Calculated properties

harmonic transition-state theory on rev-vdW-DF2 gives the reaction Ru(acac)3* → Ru(CH3C(O)CC(CH3)O)(acac)2* + H* on Al-terminated RuAl(100) precovered with 14.9 Al per nm² (1.61 nm² cell, acac: acetylacetonate) (remark: this method missed its lab check on clean surfaces' barriers; the barrier may be far too high, as the path may not begin at the reactant's lowest pose; the layer is metastable; the barrier may be too low, as DFT didn't follow the whole path; may be too fast, as any rise to the separated fragments isn't counted) a log10 k_fwd (s⁻¹) at 200 °C of -3.3, a log10 k_fwd (s⁻¹) at 300 °C of -0.3, a log10 k_fwd (s⁻¹) at 400 °C of 1.9 and a log10 of the probability of reaction per surface impingement from the gas at 300 °C of 0.0.
PBEsol ΔSCF on r2SCAN+rVV10 geometries gives a C atom (bonded to H, 2 C and Zr; one of 2 alike) of intact adsorbed ZrCp(NMe2)3 on hydroxylated m-ZrO₂(-111) slab with 4.5 bridge-bonded OH per nm² of surface (surface coverage 0.75 nm⁻²) (remark: not checked against measurements; partly dissociated, with a bond stretched by over 18%; a bond of the surface opens) a C 1s ΔBE relative to C bonded to H, 2 C and Zr in gaseous CpZr(NMe2)3 of -1.48 eV.
ωB97M-V/SMD//B3LYP-D4 gives the second transition state in the aqueous cleavage of the Si-N bond of Si(OH)3-N(SiH3)2 (a cluster model of silicon nitride) by acetic acid (3 further explicit waters, etchant at 1 mol/L, associative path; at this point: Si-N breaks) a WBI of the Si–N bond to the leaving group of 0.19, an IAO charge on the central Si atom of 1.89 e and an IAO partial charge of the leaving nitrogen atom of -1.14 e.
optB88-vdW//rev-vdW-DF2 gives the reaction Hf(cyclo[CCHCHCHCH])Cl3* → HfCl3* + cyclo[CCHCHCHCH]* on Si-terminated HfSi(210) (axes b < c < a) (remark: the same calculation in rev-vdW-DF2 missed its lab check; an adsorbate's ring lies on the surface, and has nearly left its metal; the saddle has no imaginary mode on a rigid slab) a reaction barrier measured from the adsorbed reactant of 0.28 eV.
LAK on r2SCAN geometries gives an In atom (bonded to 6 O at 2.08 to 2.38 Å) in amorphous ternary oxide containing indium and gallium in a mole ratio of 1 to 1 (quenched structure 8, no defects) (remark: such values missed their lab check, which had only other elements; a learned potential made the glass) a ¹¹⁵In C_Q of 280 MHz.
hybrid DFT (HSE06) gives Ca on Y's site next to Ca on Y's site in cubic Y2O3 in Ia-3 (charge -1, spin 1/2, on the Y site with 6 O at a mean 2.28 Å and the Y site with 6 O at a mean 2.28 Å, about C1 symmetry, nucleus: Y with 6 O at 2.25 to 2.29 Å, 2.29 Å from the atom with the most spin) (remark: this charge is never the stable one; the isotropic part lacks core polarization) a smallest-magnitude principal value of the ⁸⁹Y hyperfine tensor of 7.36 MHz, an intermediate-magnitude principal value of the ⁸⁹Y hyperfine tensor of 7.72 MHz and a largest-magnitude principal component of A(⁸⁹Y) of 7.99 MHz.
rev-vdW-DF2 gives atomically adsorbed bromine on Al(CH₃)-covered Al₃Ti(110) (Al-terminated, initial Al(CH₃) coverage 5.7/nm²) (A = 1.4 nm²) (remark: this method missed its lab check on clean surfaces; an adsorbed state may be short-lived; the layer has a lower arrangement that the search missed; the search may have missed a lower arrangement of the layer) an adsorption energy ΔE_ads (exothermic negative) of -3.28 eV and an adsorption energy difference from the bare surface (positive if weaker) of -0.06 eV.
DFT (PBEsol) predicts that P42/nmc tetragonal ZrO₂, Al on 12.5% of cation sites, compensating O vacancies on 3.12% of O sites (lattice-matched to the polar phase's (001) plane under 0% biaxial strain, own minimum-energy orientation, cation disorder from a single Zr₂₈Al₄O₆₂ SQS) (remark: not checked against measurements; the tetragonal cell is distorted, and is tetragonal only on average) has a min(a_pc, b_pc, c_pc) of 5.019 Å, a second-longest pseudocubic lattice parameter of 5.052 Å and a maximum pseudocubic lattice parameter of 5.225 Å.